Simulation summary

Calculations on ScHf3Ir12 (P4/mmm) with r2SCAN meta-GGA yield a resistivity times mean free path along worst axis of 9.85 ×10⁻¹⁶ Ω m².
With r2SCAN meta-GGA, we obtain for HfTi4Ta (C2/m, #12) a resistivity times mean free path along worst axis of 20.3 ×10⁻¹⁶ Ω m².